Simulation summary

[r2SCAN] MnP-type nickel monosilicide: density of states N(E) averaged over approximately E_F ± 0.2 eV = 0.264 states/eV per atom, melting temperature T_m = 1275 K [measured: melting point 1000 °C (congruent)]
[WC] Ni3Pd3Sn2 [Pm]: density of states N(E) averaged over approximately E_F ± 0.2 eV = 0.533 states/eV per atom
[PBE] NiS3 [Pmmm]: density of states N(E) averaged over approximately E_F ± 0.2 eV = 0.522 states/eV per atom
[PBE] Fe2CoNi [Fm-3m], external pressure of 6 GPa: density of states N(E) averaged over approximately E_F ± 0.2 eV = 1.420 states/eV per atom, spin polarization near E_F = -79.86 %, largest local spin magnetic moment μ_spin = 2.754 Bohr magnetons
[PBE+SOC] Nb2AsP [Imm2] (remark: doubtful): density of states N(E) averaged over approximately E_F ± 0.2 eV = 0.170 states/eV per atom
[r2SCAN] Hf5VC4 [P-3m1] (remark: doubtful: the k-mesh, or the interpolation on it, may be too coarse): density of states N(E) averaged over approximately E_F ± 0.2 eV = 0.314 states/eV per atom
[LDA] δ′-niobium mononitride [P63/mmc]: density of states N(E) averaged over approximately E_F ± 0.2 eV = 0.320 states/eV per atom, mean magnitude of the group velocity on the Fermi surface = 4.094 10⁵ m/s
[PBE+D3(BJ)] MoPtS4 [P2/m]: density of states N(E) averaged over approximately E_F ± 0.2 eV = 0.554 states/eV per atom